crystal	symmetry	case	theory	result
YWN3	C2/c	-	r2SCAN meta-GGA	strongest infrared line 782 cm-1; strongest infrared line's intensity 2548 km/mol; total infrared intensity 8463 km/mol; highest polar longitudinal frequency 1048 cm-1
SrSb2O4	C2/m	n-type carriers	r2SCAN with spin–orbit coupling	highest power factor over relaxation time (300 K) 15 ×10¹⁰ W/(m K² s); highest power factor over relaxation time (600 K) 36 ×10¹⁰ W/(m K² s); highest power factor over relaxation time (900 K) 50 ×10¹⁰ W/(m K² s)
Zn2ScAsO6	C2/c	-	r2SCAN meta-GGA	strongest infrared line 520 cm-1; strongest infrared line's intensity 1400 km/mol; total infrared intensity 7511 km/mol; highest polar longitudinal frequency 754 cm-1
Ni2CrTi3(PO4)6	R3	-	r2SCAN+U	isochoric specific heat at 298 K 0.658 J/(g K)